As measured, Rh (Fm-3m) has a density of 12.41 g/cm³ (ccp, 293 K) and a = 3.8 Å (fcc). Within DFT-PBEsol, Rh (Fm-3m) is found to have a crystal density of 12.63 g cm⁻³, an average nearest-neighbor distance ⟨dNN⟩ of 2.675 Å, a unit-cell parameter a of 3.783 Å and an average distance from the Rh site to its 12 nearest neighbors of 2.675 Å.